Within r2SCAN meta-GGA, YIn2AlO6 (R3) (+1.6% uniaxial strain along [0001], other dimensions held) is found to have an orientationally averaged effective hole mass (harmonic average) of 2.275 m_e, an E_strained − E_unstrained of 2.129 meV/atom and a stress along the uniaxial loading direction (positive for tension) of 3.986 GPa. Experimentally, unstrained HfSe2 (CdI2 type, P-3m1) has a band gap of 1.13 eV (indirect, optical absorption). CdI2-type HfSe₂ (uniaxial strain ∥ [112̄0]: -0.8%) was studied in PBE+D3(BJ), where its calculated bandgap energy equals 0.19 eV.